First-principles data

Within r²SCAN, KV2IO8 (C2/m) is found to have a principal EFG component Vzz at the K site of -2.29 ×10²¹ V/m², an EFG asymmetry parameter η at the K site of 0.41, an abs(CQ) for K of 3.33 MHz, a position of the highest-frequency peak in the potassium NQR spectrum of 1.71 MHz, a principal EFG component Vzz at the V site of -2.71 ×10²¹ V/m² and an EFG asymmetry parameter η at the V site of 0.73.